formula; space group; case; method; remark; result; measured
MnP-type CrP(100); -; 5.3 Å thick; GGA-PBEsol; doubtful; "avg. NN distance r_NN 2.293 Å; film thickness t from the outermost nuclear positions 4.412 Å; minimum distance between any two atoms 2.233 Å"; -
Cr3CuN; Pm-3m; -; GGA-PBEsol; -; "unit cell dimension a 3.741 Å; density ρ 7.409 g/cm^3; avg. NN distance r_NN 2.025 Å; average distance from N to its 6 nearest neighbors 1.870 Å"; -
Ag₂S; Cmcm, orthorhombic; -; GGA-PBE; -; ΔH_f -0.1 eV per atom; Ag2S (α, orthorhombic, P21/c): formation enthalpy -32.6 kJ/mol (298 K)
Zn; -; (0001) slab, thickness of about 7 Å, with substitution of the outermost Zn by Ag; PBEsol+SOC; -; density of electronic states g(E) within roughly 0.2 eV on either side of the Fermi level 0.306 states/eV per atom; -
wolframite-type O₄ScTa(001); -; 7.6 Å thick; GGA-PBEsol; -; EA 3.3 eV; -
1T-HfS₂; -; neutral native hafnium interstitial, 27 atoms per supercell; PBE+D3(BJ); -; max. displacement of host atoms 0.165 Å; -
Sc₂Se₂Te; R3m, rhombohedral; neutral selenium vacancy (3-fold site), -1% biaxial strain in the (0001) plane, 35-atom supercell; PBE+D3(BJ); doubtful: the moment doesn't fit the electron count, so bands are partly filled on this k-mesh; calculated energy gap between occupied and unoccupied states 0.000 eV; -
sphalerite-type CdSe(110); -; 10.8 Å thick; GGA-PBEsol; -; surface energy 0.3 J/m2; -
BiO₄P(001); Cmcm, orthorhombic; 3.6 Å thick; GGA-PBEsol; -; ionization potential 7.1 eV; -
ordered Si₀.₅Ge₂.₅N₄; I4̄, tetragonal; -; GGA-PBE; -; electron effective mass m* 0.24 m_0; -
ordered In₀.₂₅Ga₀.₂₅Al₀.₅N; Cm, monoclinic; -; GGA-PBEsol; -; ΔH_f -0.8 eV per atom; -
CuAu-ordered InGaSb2; P-4m2; neutral In vacancy, 32-atom cell, from the pure elements; PET-OMat-S (machine-learned potential); -; E_f 1.9 eV; -